Simulation summary

crystal, space group, case, functional, computed band gap [eV], experiment
Ba2Fe2Rh2BiAs3, C2, -, LDA, 0.00, -
MgBeSn₂P₂As₂, "P1, triclinic", -, LAK, 1.38, -
CuInSn, "P2₁/m, monoclinic", -, vdW-DF3-opt2, 0.00, -
NaAgCdGeSe₄, "I-4, tetragonal", -, HSE06, 1.84, -
Ta₂O₅, "Pmmn, orthorhombic", -, HSE06, 3.79, Ta2O5 (phase not stated): band gap = 4.2 eV (300 K)
HfSeH₂, "R3m, rhombohedral", -0.75% isotropic strain within the (0001) plane, r2SCAN, 0.77, -
GeS, R-3m, -, HSE06, 0.44, GeS (orthorhombic): band gap = 1.6 eV (indirect)
SrSbAsO6, P312, on the lattice of BaSbAsO6, OFR2, 2.94, -
Cd2Sn2S3Se, Cm, -, N12, 1.10, -
TiNbAl2, Pmn21, -, rSCAN, 0.00, -
IrW₃O₈, "Immm, orthorhombic", -, PBEsol, 0.00, -
HfSi2GeO8, Cmm2, -, DSH, 6.15, -
InTi₅, "P-6m2, hexagonal", at 10 GPa, HSE06, 0.00, -
CaLa₂ZrO₆, "R-3, rhombohedral", -, SG4, 4.24, -
LiTaOsPb, F-43m, -, PBE0, 1.98, -
K₂TeO₃, "Cc, monoclinic", -, r2SCAN, 3.75, -